Computed values

We ran DFT-r2SCAN on W2RuB2 in Immm and found that its R at λ = 450 nm is 57 %, its R at λ = 550 nm is 60 %, its R at λ = 633 nm is 61 % and its R at λ = 650 nm is 61 %.
We ran DFT-r2SCAN on Nd3Co13B2 in P6/mmm and found that its R at λ = 450 nm is 57 %, its R at λ = 550 nm is 57 %, its R at λ = 633 nm is 60 % and its R at λ = 650 nm is 60 %.
We ran DFT-r2SCAN on SrScPt2Zn2 in P-3m1 and found that its R at λ = 450 nm is 44 %, its R at λ = 550 nm is 60 %, its R at λ = 633 nm is 63 % and its R at λ = 650 nm is 60 %.
When Pd7AuTe2 in I4/mmm is calculated with DFT-r2SCAN, the R at λ = 450 nm is 55 %, the R at λ = 550 nm is 61 %, the R at λ = 633 nm is 59 % and the R at λ = 650 nm is 59 %.
When HoNiSb2 in P4/nmm is calculated with DFT-r2SCAN, the R at λ = 450 nm is 54 %, the R at λ = 550 nm is 40 %, the R at λ = 633 nm is 49 % and the R at λ = 650 nm is 52 %.
When Ca2AgGaN in P21/m is calculated with DFT-r2SCAN, the R at λ = 450 nm is 48 %, the R at λ = 550 nm is 51 %, the R at λ = 633 nm is 52 % and the R at λ = 650 nm is 53 %.
When WPd2 in Immm is calculated with DFT-r2SCAN, the R at λ = 450 nm is 56 %, the R at λ = 550 nm is 56 %, the R at λ = 633 nm is 58 % and the R at λ = 650 nm is 58 %.
When Y4Bi2AsSe in P2/m is calculated with r²SCAN+rVV10, the R at λ = 450 nm is 38 %, the R at λ = 550 nm is 34 %, the R at λ = 633 nm is 34 % and the R at λ = 650 nm is 35 %.